Simulation summary

At the DFT-r2SCAN level, Mn₂Al₂HfON₄ (R3m) shows a density of 5.94 g/cm³ and a cohesive energy of 5.75 eV/atom.